Calculated properties

According to MACE-MPA-0 (machine-learned potential), CaZnCN (space group P4/nmm) has a lowest zone-center optical phonon frequency (negative if imaginary) of 83.83 cm^-1.